| Compound | Case | Functional | Remark | Result |
|---|---|---|---|---|
| pristine (100) surface of TiN | tricarbonyl(cycloheptatriene)molybdenum adsorbed on a full inhibitor layer of trimethoxy(propyl)silane (bound by Si(nPr)(OMe)3 → SiC5H13O2* + CH3O*; 1.7 per nm²), surface cell area 1.78 nm² | transition-state theory on r2SCAN+rVV10 | not checked against measurements; with estimated vibrations | Arrhenius activation energy of molecular desorption at 250 °C 1.10 eV; log10 of the frequency factor for molecular desorption in s⁻¹ at 250 °C 20.2; 150 °C rate constant for desorption as the intact molecule, as log10(k/s⁻¹) 7.1; 250 °C rate constant for desorption as the intact molecule, as log10(k/s⁻¹) 9.6; 350 °C rate constant for desorption as the intact molecule, as log10(k/s⁻¹) 11.3 |
| bare amorphous HfO2 | MoO2Cl2 adsorbed on a full inhibitor layer of aniline (bound by aniline → C6H6N* + H*; 1.7 per nm²), 1.19 nm² cell | transition-state theory on rev-vdW-DF2//r2SCAN+rVV10 | not checked against measurements; one patch of a glass that a learned potential made; with estimated vibrations | Arrhenius activation energy of molecular desorption at 400 °C 1.18 eV; 250 °C rate constant for desorption as the intact molecule, as log10(k/s⁻¹) 5.7; 400 °C rate constant for desorption as the intact molecule, as log10(k/s⁻¹) 8.2; 550 °C rate constant for desorption as the intact molecule, as log10(k/s⁻¹) 9.8 |